Computed values

Crystal, Space group, System, Theory, Result
Li8SnO6, R-3, -, PBE0@PBE, calculated lowest direct band-gap energy E_dir 6.558 eV
Ba2ZrTiO6, P4/mmm, (110)-plane biaxial strain: -1%, rigid-ion Morse (force field), cell volume per atom 13.6 Å3/atom